Simulation summary

Calculations on the etch step (*O)2(*SiH)SiF + HF(g) + H2O(g) → (*O)(*SiH)SiF2 + *OH + H2O(g) (HF breaking the Si-O back bond, with H2O as the proton's relay; O inserted in two of its back bonds) on (100) silicon with a 2×1 dimer reconstruction and every dimer atom singly H-terminated (1.18 nm² surface cell) with r²SCAN+rVV10 yield a shift in the out-of-plane dipole per cell relative to the pre-step surface (positive toward vacuum, after reaction and loss of any volatile product) of 0.10 e Å.
Calculations on the reaction [C5H7O2]* + MoOCl4 → Cl* + [C5H7O2]MoOCl3* at a full inhibitor layer of acetylacetone (enol) (bound by Hacac → C5H7O2* + ½ H2; 2.7 per nm²) on clean W(110) (1.48 nm² supercell) with r²SCAN+rVV10 (remark: other bonds change too) yield a length of the reacting Mo–O bond in the transition-state structure of 2.10 angstrom, a length of the reacting Mo–Cl bond in the transition-state structure of 3.18 angstrom and a length of the reacting Cl–W bond in the transition-state structure of 2.40 angstrom.
With r²SCAN with HSE06 band edges, we obtain for Mn at the Ga position in indium gallium zinc oxide (R3m, #160) (remark: less sure for a partly filled d or f shell; the carriers may be the host's own; a charge may not be stable; the host's gap may be too narrow; this method missed its lab check) a trap level Et − Ev (+/2+) of 0.39 eV and a trap depth Ec − Et (+/2+) of 2.63 eV.
Calculations on Mo((CH3)3CN)2(N(CH3)2)2 adsorbed on Mo(110) precovered with 9.1 H per nm² (surface cell area 1.75 nm²) with rev-vdW-DF2 yield a nearest-neighbour distance from adsorbate Mo to surface Mo of 2.66 angstrom, a minimum adsorbate–surface N–Mo distance of 1.96 angstrom, a C–C bond length in the adsorbate of 1.54 angstrom, a d_max(Mo-N) within the adsorbate of 2.19 angstrom and a d_max(C-N) within the adsorbate of 1.49 angstrom.
With HSE06 on r²SCAN geometries, we obtain for an O atom (bonded to 2 Ga and 1 Zn; 3.71 Å from the defect) at interstitial H (charge -1; as H on metal; nearest metals Zn at 1.7 Å, In at 1.9 Å, Zn at 3.2 Å, Ga at 3.3 Å and Ga at 3.3 Å) in amorphous mixed oxide of indium, gallium and zinc in the atomic proportions 1:1:2 (remark: such values missed their lab check; a learned potential made the glass; usually not the lowest form at this charge) a NQCC C_Q for ¹⁷O of 5.45 MHz.
With DFT (LDA), we obtain for zinc- and germanium-codoped wurtzite AlN, with 25% and 25% of cation sites occupied, respectively (fully relaxed, single Al24Zn12Ge12N48 SQS) a piezoelectrically stiffened longitudinal sound velocity along the c axis of 9.00 km/s.
Calculations on HBr-induced splitting of GaCl2(H2O)-AsH2 (GaAs model cluster) at its Ga–As bond under aqueous conditions (pathway with the new ligand coordinating to the metal first, 3 additional explicit waters, preformed etchant complex at 1 mol/L) with ωB97M-V/SMD//B3LYP-D4 (remark: this method missed its lab check; the metal has fewer neighbors than in many solids, so may react far more easily than its film; the metal may hold too few waters; ωB97M-V's barriers on metals are below measured ones) yield a ΔG‡(25 °C, largest rise from reactants or any earlier minimum) of 47.2 kJ mol⁻¹ and a per-bond log10 TST rate (rate in s⁻¹) for 1 M preassociated etchant at T = 25 °C of 4.5.
With rev-vdW-DF2//r²SCAN+rVV10, we obtain for the ligand transfer F* + TiCl4 → Cl* + TiFCl3, which hands Cl to a top Hf atom (originally bonded to 5 F and 3 O; already with 1 Cl in place of as many F) on fluorine-terminated m-HfO2(-111) with a F surface density of 18.3 nm⁻² (1.31 nm² surface cell) (remark: r2SCAN+rVV10 missed its lab check on barriers; the saddle may be that of another motion; the starting surface has a lower form; the surface is metastable, as it has a lower form) a barrier height measured from the adsorbed state of 0.35 eV, a TS energy relative to separated reactants of 0.13 eV and a barrier for the reverse step, starting from an intermediate of 0.06 eV.
Calculations on the gas-phase dissociative ionization e⁻ + SnH(OH)2 → Sn(OH)2 + H⁺ + 2 e⁻ with CCSD(T)//ωB97X-D3(BJ) (remark: not checked against measurements) yield a thermodynamic energy threshold E_thr at 0 K of 14.47 eV.
With DFT-PBEsol, we obtain for the Al vacancy on Al-terminated A15 Mo3Al(210) (bulk-terminated, minimum-surface-energy termination) (remark: not checked against measurements; this ideal face wouldn't be stable in equilibrium) a 300 °C effective formation energy referred to the bulk crystal at stoichiometry of 1.20 eV.
With r²SCAN-D4/SMD//B3LYP-D4, we obtain for Si–O bond scission by H3PO4 in water for the SiH2(OSiH3)–OSiH3 cluster model of hydrogen silsesquioxane (HSQ) (3 added explicit waters, c(etchant) = 1 mol/L, along the associative path) (remark: this method missed its lab check; the change with temperature is unreliable) a log10 of the Eyring rate constant per bond (s⁻¹) at 80 °C and 1 M etchant of 1.9 and a log10 of the Eyring rate constant per bond (s⁻¹) at 160 °C and 1 M etchant of 2.0.
With DFT-r2SCAN, we obtain for V_{O}-mediated F_{O} diffusion in beta-gallium oxide (C2/m, #12) (path: the lowest for long-range travel along one line, charge +3) (remark: the pair may not be bound; a rival form or path lies close; not checked against measurements) an Em(ΔV/V0 = -1.5%, hydrostatic strain) of 1.221 eV, an Em(ΔV/V0 = +1.5%, hydrostatic strain) of 1.326 eV, an Em at -2% biaxial (001) in-plane strain of 1.132 eV, an Em at +2% biaxial (001) in-plane strain of 1.455 eV, a migration barrier Em, uniaxially stressed along [100] to -1% strain of 1.161 eV and a migration barrier Em, uniaxially stressed along [100] to +1% strain of 1.389 eV.